Computed values

With r²SCAN+rVV10, we obtain for monoclinic Zn3CdSe4(10-2) (P21, monoclinic) a surface energy γ of 0.49 J/m^2.
With r²SCAN+rVV10, we obtain for orthorhombic Mg2TeS(120) (Pna21, orthorhombic) a surface energy γ of 0.55 J/m^2.
Calculations on the (101) surface of HgSnS (P21/m) with r²SCAN+rVV10 yield a surface energy γ of 0.24 J/m^2.
With r²SCAN+rVV10, we obtain for tetragonal MgSb2(110) (I4122, tetragonal) (remark: may be polar) a surface energy γ of 0.74 J/m^2.
With r²SCAN+rVV10, we obtain for tetragonal Sn4MgTe5(110) (I4/m, tetragonal) a surface energy γ of 0.39 J/m^2.
With DFT-r2SCAN, we obtain for orthorhombic LaSiP2F(010) (Pca21, orthorhombic) a surface energy γ of 0.84 J/m^2.
With DFT-r2SCAN, we obtain for monoclinic Rh2Zr3Y2(001) (C2/c, monoclinic) a surface energy γ of 1.36 J/m^2.
With DFT-r2SCAN, we obtain for orthorhombic Ga6Cu6Zr(101) (Immm, orthorhombic) a surface energy γ of 1.38 J/m^2.